- MoOBr4 (P1): r²SCAN+rVV10 (remark: doubtful) mh* (harmonic average over directions) 0.916 mₑ
- K2MnCl6 (Fm-3m), S_Cl, 1 in 24: r2SCAN meta-GGA (remark: doubtful) calculated widest band gap in the vicinity of the Fermi level 0.701 eV
- Ba2MgAg7 (P-4m2), Mg_Ag× (site 4 of 5), 30-atom cell: r2SCAN meta-GGA mean radial displacement of the defect's first coordination shell (positive outward) 0.100 Å, largest host-atom relaxation distance 0.325 Å
- Pd6AuCu2Sn3 (Pmmm): HSE06 hybrid DFT electronic DOS in a window of about ±0.4 eV centered on the Fermi energy 0.353 states/eV per atom
- PdAgF4 (C2/c), S substituting for F (2-fold site), 1 in 16: HSE12s+SOC electronic DOS in a window of about ±0.4 eV centered on the Fermi energy 0.229 states/eV per atom
- orthorhombic CsMnO4(001) surface (Pnma), 4.0 Å film: HISS+SOC calculated direct gap Eg,dir 4.291 eV
- K4PtP2 (R-3m), Pt_P×, 28-atom cell, from the pure elements: r2SCAN meta-GGA formation energy 1.83 eV
- Cd3O2S(010) surface (Cc), 11.3 Å film: r2SCAN meta-GGA surface energy γ 0.63 J/m2
- HfNb2Ga2(100) surface (P4/mbm), 17.5 Å film: r²SCAN+SOC electronic DOS in a window of about ±0.2 eV centered on the Fermi energy 0.800 states/eV per atom
- Ba2ZnNAs (P21/m), neutral N interstitial, 30-atom cell: HSE06 hybrid DFT calculated widest band gap in the vicinity of the Fermi level 1.163 eV, calculated electronic gap between occupied and empty levels 1.163 eV, total magnetization of the cell 1 Bohr magnetons, largest single-site spin moment (m_max) 0.218 Bohr magnetons
- SrSn2Te3(11-20) surface (P-3m1), 4.5 Å film: HISS calculated direct gap Eg,dir 2.518 eV
- VGa2O4 (Imma), Nb_V, 1 in 4: r2SCAN meta-GGA a-axis length 5.718 Å, lattice parameter b 6.100 Å, c lattice constant 8.521 Å, average nearest-neighbor distance at the 6-coordinate dopant site 2.168 Å, ΔV_atom/V_atom 1.954 %